Simulation summary

HSE06 predicts that a Si atom (bonded to 1 F at 1.59 Å and 3 C at 1.81 to 1.89 Å; bonded to the added F; 0.8 Å into the 4H-SiC from the interface) at a Si dangling bond (backed by three C) with added F (charge 0; 0.2 Å into the 4H-SiC from the interface) in a stack of SiO2 on 4H-SiC(11-20) (remark: one small model of the interface) has a net charge on Si from ground-state IAO population analysis of 1.36 e.